DFT results

Al<sub>3</sub>Pt<sub>2</sub> (11-20) (space group P-3m1), film thickness 8.4 Å / r²SCAN+rVV10 / density of states within about 0.2 eV of the Fermi level: 0.259 states/eV per atom
AlAsIn<sub>2</sub>P<sub>2</sub> (space group Cm), neutral In-on-Al antisite, 36 atoms per supercell, pure elements as reference / HSE / defect formation energy: 0.75 eV
Pt<sub>3</sub>Si<sub>4</sub>Zr<sub>2</sub> (110) (space group Cmce), film thickness 10.1 Å / DFT-LDA / density of states within about 0.2 eV of the Fermi level: 0.341 states/eV per atom
Ba<sub>2</sub>MgSr<sub>8</sub> (100) (space group C2/m), film thickness 8.3 Å / PET-OMat-S (machine-learned potential) / surface energy: 0.30 J/m2
Sr2NH (space group R-3m), (10-10) surface, 6.5 Å film / r²SCAN / surface energy: 1.12 J/m2
Sr2SnRuO6 (space group C2/m) / GGA-PBEsol / net moment: 0.20 μB/atom
B2CSe (space group I-42d) / HSE / median energy of the optical transitions: 7.912 eV
Ba<sub>2</sub>F<sub>2</sub>GeTe<sub>2</sub> (space group P-4m2), neutral Ba vacancy, 28 atoms per supercell, pure elements as reference / rev-vdW-DF2 (remark: doubtful: it includes the strain energy of another functional's geometry) / defect formation energy: 5.07 eV
Co<sub>4</sub>Fe<sub>4</sub>NiPt (space group P4mm) / r²SCAN+rVV10 / density of states within about 0.4 eV of the Fermi level: 0.467 states/eV per atom / spin polarisation near the Fermi level: -45.31 % / largest spin moment on one atom: 3.096 μB
CaZn<sub>5</sub>Zr<sub>4</sub> (101) (space group P4/mmm), film thickness 13.2 Å / AM05 (remark: doubtful: it includes the strain energy of another functional's geometry) / surface energy: 1.94 J/m2
LiAgMn2TiSe6 (space group P312) / GGA-PBEsol / volume: 19.4 Å³/atom
zinc gallium oxide spinel, Co substituting for Ga, 1 out of 8 / DFT-LDA / substitution energy: 2.08 eV
lithium magnesium nitride (LiMgN) (space group F-43m), neutral N vacancy, 48 atoms per supercell, pure elements as reference / DFT-LDA (remark: doubtful: it includes the strain energy of another functional's geometry) / defect formation energy: 4.96 eV
Mg3Pd4Al2 (space group P-3m1), neutral Mg-on-Al antisite, 36-atom cell, from the pure elements / HSE (remark: doubtful: it includes the strain energy of another functional's geometry) / defect formation energy: 0.41 eV
Cu<sub>4</sub>GaY<sub>5</sub> (space group P4/mmm) / r²SCAN / energy of formation: -0.33 eV/atom
Pd<sub>13</sub>Pt<sub>3</sub> (space group Amm2), neutral Pt-on-Pd antisite (site 7 of 7), 32-atom supercell / r²SCAN / density of states within about 0.4 eV of the Fermi level: 1.603 states/eV per atom
Ga5NP3As (space group R3m) / r²SCAN / volume: 18.9 Å³/atom
C3A (Ca<sub>3</sub>Al<sub>2</sub>O<sub>6</sub>) (space group I4/mmm), (101) face, film thickness 7.2 Å / HISS / calculated smallest direct gap: 5.603 eV
Ba<sub>2</sub>MnO<sub>4</sub> (001) (space group I4/mmm), film thickness 13.1 Å / r²SCAN (remark: not the ground state) / work function: 2.87 eV
Pd<sub>2</sub>YZn<sub>4</sub> (space group P4<sub>2</sub>/mnm) / HISS / density of states within about 0.4 eV of the Fermi level: 0.280 states/eV per atom
Mn<sub>2</sub>Rh<sub>3</sub>Sb (10-10) (space group P-3m1), film thickness 11.3 Å / r²SCAN / density of states within about 0.2 eV of the Fermi level: 0.392 states/eV per atom / spin polarisation near the Fermi level: 13.43 % / largest spin moment on one atom: 4.219 μB
BrCl<sub>5</sub>Cs<sub>2</sub>Ge (100) (space group I4mm), film thickness 14.7 Å / HSE / calculated band gap: 3.29 eV
Y3Sc3RhSi2 (space group P-62m) / GGA-PBEsol / volume: 21.7 Å³/atom
Sc4Au2CuGa (space group R-3m), Sn substituting for Ga, 1 in 4 / r²SCAN+D3(BJ)-ATM+SOC / density of states within about 0.4 eV of the Fermi level: 0.681 states/eV per atom